DFT results

## orthorhombic cesium strontium iron oxide (CsSrFe3O6) (Pca21)
r²SCAN+U results
energy gain of the lowest magnetic state found (collinear or noncollinear) over the trial's own order: 0.0 meV per magnetic atom
energy gain of noncollinear order at fixed geometry: 0.0 meV per magnetic atom
E(lowest collinear) − E(noncollinear): 0.0 meV per magnetic atom
energy lowering from the most stable planar or collinear to a non-coplanar spin structure: 0.0 meV per magnetic atom
stabilization energy of the lowest collinear or noncollinear state relative to the ferromagnet: 312 meV per magnetic atom
magnetization allowing for noncollinear spins: 0.00 T

## cubic magnesium titanium oxide (MgTi3O4) (Pm-3m)
r²SCAN+U results
energy gain of the lowest magnetic state found (collinear or noncollinear) over the trial's own order: 1.6 meV per magnetic atom
energy gain of noncollinear order at fixed geometry: 1.4 meV per magnetic atom
angle between moments on the nearest non-collinearly aligned neighbours: 90 deg
E(lowest collinear) − E(noncollinear): 1.6 meV per magnetic atom
energy lowering from the most stable planar or collinear to a non-coplanar spin structure: 0.4 meV per magnetic atom
stabilization energy of the lowest collinear or noncollinear state relative to the ferromagnet: 180 meV per magnetic atom

## rhombohedral magnesium titanium vanadium oxide (MgTi4V7O16) (R-3m)
r²SCAN+U results
energy gain of the lowest magnetic state found (collinear or noncollinear) over the trial's own order: 6.6 meV per magnetic atom
energy gain of noncollinear order at fixed geometry: 16.1 meV per magnetic atom
angle between moments on the nearest non-collinearly aligned neighbours: 121 deg
E(lowest collinear) − E(noncollinear): 6.6 meV per magnetic atom
energy lowering from the most stable planar or collinear to a non-coplanar spin structure: 0.9 meV per magnetic atom
stabilization energy of the lowest collinear or noncollinear state relative to the ferromagnet: 194 meV per magnetic atom

## hexagonal strontium manganese oxide (SrMn3O4) (P63mc)
r²SCAN+U results
energy gain of the lowest magnetic state found (collinear or noncollinear) over the trial's own order: 9.5 meV per magnetic atom
energy gain of noncollinear order at fixed geometry: 9.7 meV per magnetic atom
angle between moments on the nearest non-collinearly aligned neighbours: 120 deg
E(lowest collinear) − E(noncollinear): 9.5 meV per magnetic atom
energy lowering from the most stable planar or collinear to a non-coplanar spin structure: 0.0 meV per magnetic atom
stabilization energy of the lowest collinear or noncollinear state relative to the ferromagnet: 98 meV per magnetic atom

## triclinic AlGaInMnO6 (P1)
r²SCAN results
energy gain of the lowest magnetic state found (collinear or noncollinear) over the trial's own order: 0.7 meV per magnetic atom
energy gain of noncollinear order at fixed geometry: 0.0 meV per magnetic atom
E(lowest collinear) − E(noncollinear): 0.0 meV per magnetic atom
energy lowering from the most stable planar or collinear to a non-coplanar spin structure: 0.0 meV per magnetic atom
stabilization energy of the lowest collinear or noncollinear state relative to the ferromagnet: 14 meV per magnetic atom
magnetization allowing for noncollinear spins: 0.00 T

## monoclinic indium ruthenium oxide (InRuO4) (P21/c)
r²SCAN results
energy gain of the lowest magnetic state found (collinear or noncollinear) over the trial's own order: 0.0 meV per magnetic atom
energy gain of noncollinear order at fixed geometry: 0.0 meV per magnetic atom
E(lowest collinear) − E(noncollinear): 0.0 meV per magnetic atom
energy lowering from the most stable planar or collinear to a non-coplanar spin structure: 0.0 meV per magnetic atom
stabilization energy of the lowest collinear or noncollinear state relative to the ferromagnet: 129 meV per magnetic atom
magnetization allowing for noncollinear spins: 0.00 T

## monoclinic thallium osmium tantalum oxide (Tl4Os3TaO12) (C2)
r²SCAN+rVV10 results
energy gain of the lowest magnetic state found (collinear or noncollinear) over the trial's own order: 0.0 meV per magnetic atom
energy gain of noncollinear order at fixed geometry: 0.0 meV per magnetic atom
E(lowest collinear) − E(noncollinear): 0.0 meV per magnetic atom
energy lowering from the most stable planar or collinear to a non-coplanar spin structure: 0.0 meV per magnetic atom
stabilization energy of the lowest collinear or noncollinear state relative to the ferromagnet: 194 meV per magnetic atom
magnetization allowing for noncollinear spins: 0.00 T

## cubic iron iodide (FeI) (F-43m)
r²SCAN+U+rVV10 results
energy gain of the lowest magnetic state found (collinear or noncollinear) over the trial's own order: 0.0 meV per magnetic atom
energy gain of noncollinear order at fixed geometry: 0.0 meV per magnetic atom
E(lowest collinear) − E(noncollinear): 0.0 meV per magnetic atom
energy lowering from the most stable planar or collinear to a non-coplanar spin structure: 0.0 meV per magnetic atom
stabilization energy of the lowest collinear or noncollinear state relative to the ferromagnet: 25 meV per magnetic atom
magnetization allowing for noncollinear spins: 0.00 T

## MoTcO5 (C2)
r²SCAN+U results
energy gain of the lowest magnetic state found (collinear or noncollinear) over the trial's own order: 0.0 meV per magnetic atom
energy gain of noncollinear order at fixed geometry: 0.0 meV per magnetic atom
E(lowest collinear) − E(noncollinear): 0.0 meV per magnetic atom
energy lowering from the most stable planar or collinear to a non-coplanar spin structure: 0.0 meV per magnetic atom
magnetization allowing for noncollinear spins: 0.00 T
net moment per magnetic atom from an unconstrained noncollinear calculation: 0.00 Bohr magnetons

## MnPdF4 (R-3)
r²SCAN+U results
energy gain of the lowest magnetic state found (collinear or noncollinear) over the trial's own order: 0.7 meV per magnetic atom
energy gain of noncollinear order at fixed geometry: 0.5 meV per magnetic atom
E(lowest collinear) − E(noncollinear): 0.0 meV per magnetic atom
energy lowering from the most stable planar or collinear to a non-coplanar spin structure: 0.0 meV per magnetic atom
stabilization energy of the lowest collinear or noncollinear state relative to the ferromagnet: 57 meV per magnetic atom
magnetization allowing for noncollinear spins: 0.37 T

## monoclinic yttrium iridium oxide (YIrO4) (P21/c)
r²SCAN results
energy gain of the lowest magnetic state found (collinear or noncollinear) over the trial's own order: 0.0 meV per magnetic atom
energy gain of noncollinear order at fixed geometry: 0.0 meV per magnetic atom
E(lowest collinear) − E(noncollinear): 0.0 meV per magnetic atom
energy lowering from the most stable planar or collinear to a non-coplanar spin structure: 0.0 meV per magnetic atom
stabilization energy of the lowest collinear or noncollinear state relative to the ferromagnet: 41 meV per magnetic atom
magnetization allowing for noncollinear spins: 0.00 T

## trigonal titanium vanadium oxide (TiV2O4) (P-3m1)
r²SCAN+U results
energy gain of the lowest magnetic state found (collinear or noncollinear) over the trial's own order: 0.5 meV per magnetic atom
energy gain of noncollinear order at fixed geometry: 21.0 meV per magnetic atom
angle between moments on the nearest non-collinearly aligned neighbours: 120 deg
E(lowest collinear) − E(noncollinear): 0.5 meV per magnetic atom
energy lowering from the most stable planar or collinear to a non-coplanar spin structure: 0.0 meV per magnetic atom
stabilization energy of the lowest collinear or noncollinear state relative to the ferromagnet: 204 meV per magnetic atom

## triclinic titanium vanadium oxide (TiV3O8) (P1)
r²SCAN+U results
energy gain of the lowest magnetic state found (collinear or noncollinear) over the trial's own order: 0.0 meV per magnetic atom
energy gain of noncollinear order at fixed geometry: 0.0 meV per magnetic atom
E(lowest collinear) − E(noncollinear): 0.0 meV per magnetic atom
energy lowering from the most stable planar or collinear to a non-coplanar spin structure: 0.0 meV per magnetic atom
stabilization energy of the lowest collinear or noncollinear state relative to the ferromagnet: 0.0 meV per magnetic atom
magnetization allowing for noncollinear spins: 0.25 T

## orthorhombic Tc4MnCu2CaO12 (Immm)
r²SCAN+U results
energy gain of the lowest magnetic state found (collinear or noncollinear) over the trial's own order: 9.3 meV per magnetic atom
energy gain of noncollinear order at fixed geometry: 12.4 meV per magnetic atom
angle between moments on the nearest non-collinearly aligned neighbours: 112 deg
E(lowest collinear) − E(noncollinear): 9.3 meV per magnetic atom
energy lowering from the most stable planar or collinear to a non-coplanar spin structure: 0.0 meV per magnetic atom
stabilization energy of the lowest collinear or noncollinear state relative to the ferromagnet: 195 meV per magnetic atom

## triclinic copper rhenium oxide (Cu3Re2O10) (P-1)
r²SCAN+U+rVV10 results
energy gain of the lowest magnetic state found (collinear or noncollinear) over the trial's own order: 0.5 meV per magnetic atom
energy gain of noncollinear order at fixed geometry: 0.0 meV per magnetic atom
E(lowest collinear) − E(noncollinear): 0.0 meV per magnetic atom
energy lowering from the most stable planar or collinear to a non-coplanar spin structure: 0.0 meV per magnetic atom
stabilization energy of the lowest collinear or noncollinear state relative to the ferromagnet: 23 meV per magnetic atom
magnetization allowing for noncollinear spins: 0.00 T

## orthorhombic calcium ruthenium oxide (Ca2Ru2O7) (Ima2)
r²SCAN results
energy gain of the lowest magnetic state found (collinear or noncollinear) over the trial's own order: 0.0 meV per magnetic atom
energy gain of noncollinear order at fixed geometry: 0.0 meV per magnetic atom
E(lowest collinear) − E(noncollinear): 0.0 meV per magnetic atom
energy lowering from the most stable planar or collinear to a non-coplanar spin structure: 0.0 meV per magnetic atom
stabilization energy of the lowest collinear or noncollinear state relative to the ferromagnet: 125 meV per magnetic atom
magnetization allowing for noncollinear spins: 0.00 T

## CuFeO2 (Pca21)
r²SCAN+U results
energy gain of the lowest magnetic state found (collinear or noncollinear) over the trial's own order: 11.9 meV per magnetic atom
energy gain of noncollinear order at fixed geometry: 9.2 meV per magnetic atom
angle between moments on the nearest non-collinearly aligned neighbours: 127 deg
E(lowest collinear) − E(noncollinear): 11.9 meV per magnetic atom
energy lowering from the most stable planar or collinear to a non-coplanar spin structure: 0.0 meV per magnetic atom
stabilization energy of the lowest collinear or noncollinear state relative to the ferromagnet: 186 meV per magnetic atom

## trigonal strontium manganese oxide (SrMn7O8) (P3m1)
r²SCAN+U results
energy gain of the lowest magnetic state found (collinear or noncollinear) over the trial's own order: 1.7 meV per magnetic atom
energy gain of noncollinear order at fixed geometry: 3.7 meV per magnetic atom
E(lowest collinear) − E(noncollinear): 1.7 meV per magnetic atom
energy lowering from the most stable planar or collinear to a non-coplanar spin structure: 0.0 meV per magnetic atom
stabilization energy of the lowest collinear or noncollinear state relative to the ferromagnet: 111 meV per magnetic atom

## hexagonal calcium copper oxide (CaCuO2) (P6122)
r²SCAN+U results
energy gain of the lowest magnetic state found (collinear or noncollinear) over the trial's own order: 10.8 meV per magnetic atom
energy gain of noncollinear order at fixed geometry: 6.6 meV per magnetic atom
angle between moments on the nearest non-collinearly aligned neighbours: 120 deg
E(lowest collinear) − E(noncollinear): 6.2 meV per magnetic atom
energy lowering from the most stable planar or collinear to a non-coplanar spin structure: 0.0 meV per magnetic atom
stabilization energy of the lowest collinear or noncollinear state relative to the ferromagnet: 133 meV per magnetic atom

## tetragonal Cu3SiO4 (I-42m)
r²SCAN+U results
energy gain of the lowest magnetic state found (collinear or noncollinear) over the trial's own order: 0.0 meV per magnetic atom
energy gain of noncollinear order at fixed geometry: 0.0 meV per magnetic atom
E(lowest collinear) − E(noncollinear): 0.0 meV per magnetic atom
energy lowering from the most stable planar or collinear to a non-coplanar spin structure: 0.0 meV per magnetic atom
stabilization energy of the lowest collinear or noncollinear state relative to the ferromagnet: 4 meV per magnetic atom
magnetization allowing for noncollinear spins: 0.00 T